{"compound": "LiAgCdSiO4", "space_group": "I-4", "system": "Pd on the Ag site (PdAg)", "method": "r²SCAN+rVV10, against HSE06's band edges", "defect's donor level, below the conduction-band bottom [eV]": 1.22, "defect's deepest level, from the nearer band edge [eV]": 1.13, "peak energy of the acceptor's emission [eV]": 0.17, "defect's classical barrier to capture [eV]": 0.01}
{"compound": "Sc2PdSb2", "space_group": "R3m", "method": "r²SCAN+rVV10", "bulk modulus [GPa]": 87}
{"compound": "(211)-oriented FeB-type ThSi surface", "method": "r²SCAN+rVV10", "work function [eV]": 3.2}
{"compound": "Mn(SCN)2", "space_group": "C2/m", "method": "r²SCAN+rVV10", "exfoliation energy [meV/Å²]": 13.8, "exfoliation energy without the dispersion term [meV/Å²]": 3.4}
{"compound": "(10-13)-oriented Li7ZnP surface", "space_group": "P3m1", "method": "r²SCAN", "surface energy [J/m2]": 0.6}
{"compound": "NaCaPt6Au2B2", "space_group": "P6/mmm", "system": "(10-11) surface", "method": "r²SCAN", "work function [eV]": 4.6}
{"compound": "Cr3MnFe4Al8Si8", "space_group": "Cmm2", "method": "r²SCAN", "energy of formation [eV/atom]": -0.2}
{"compound": "(0001)-oriented ScNi3Cu2 surface", "space_group": "P63mc", "system": "slab: large", "method": "r²SCAN", "adsorption energy of H by r2SCAN [eV]": -0.94, "adsorption energy of N by r2SCAN [eV]": -1.00, "adsorption energy of H less that of N by r2SCAN [eV]": 0.05}
{"compound": "Lu4Hf6Ga2N5", "space_group": "C2/m", "method": "PBEsol", "energy of formation [eV/atom]": -1.3}
{"compound": "Cu2SiO3", "space_group": "Cmc21", "method": "B3LYP", "energy of formation [eV/atom]": -1.7}
{"compound": "PbVO4", "space_group": "I41/a", "method": "r²SCAN+U", "net moment [μB/atom]": 0.0}
{"compound": "CuAl31As31I", "space_group": "R3m", "method": "r²SCANh", "density [g/cm³]": 3.79, "energy above competing phases [meV/atom]": 29}
{"compound": "UTaC2", "space_group": "P63/mmc", "method": "r²SCAN", "density [g/cm³]": 14.41, "energy above competing phases [meV/atom]": -102, "cohesive energy [eV/atom]": 7.79, "states at Fermi level [per eV per atom]": 0.60}
{"compound": "LiMg6V6O13", "space_group": "R-3", "method": "r²SCAN", "bulk modulus [GPa]": 175}
{"compound": "AgZnAlTe3", "space_group": "Cm", "method": "r²SCAN+rVV10", "energy of formation [eV/atom]": -0.4}
{"compound": "(110)-oriented In2GeI8 surface", "space_group": "C2/m", "method": "the study of adsorption in HSE06 (starting from r²SCAN+rVV10's structures)", "adsorption energy of CO by HSE06 [eV]": -0.01}
{"compound": "Na3Mo3Sb2As", "space_group": "Cmcm", "method": "a learned potential, on a structure that the potential relaxed and DFT didn't", "volume by a learned potential, on a structure that it relaxed and DFT didn't [Å³ per atom]": 21.16, "formation energy by a learned potential, on a structure that it relaxed and DFT didn't [eV per atom]": -0.253, "energy above rivals by a learned potential, on a structure that it relaxed and DFT didn't [meV per atom]": 79}
{"compound": "ZnAl2SnSb4", "space_group": "I-4", "method": "r²SCAN+rVV10", "energy of formation [eV/atom]": -0.2}
{"compound": "Y3C5I", "space_group": "C2/m", "method": "rev-vdW-DF2", "energy of formation [eV/atom]": -0.5}
{"compound": "La3ZnInS7", "space_group": "P63", "method": "HSE06", "calculated least direct gap [eV]": 3.50, "calculated band gap with spin-orbit coupling [eV]": 3.30}
{"compound": "K24Mo11O45", "space_group": "Pm", "method": "r²SCAN", "energy of formation [eV/atom]": -2.2}
{"compound": "Mo31SiO47N", "space_group": "P1", "method": "r²SCAN+U", "energy of formation [eV/atom]": -1.9}
{"compound": "Ca3(BO3)2", "space_group": "R-3c", "method": "r²SCAN", "bulk modulus [GPa]": 97}
{"compound": "Er4Mg3Si2", "space_group": "Cmmm", "method": "r²SCAN", "energy of formation [eV/atom]": -0.4}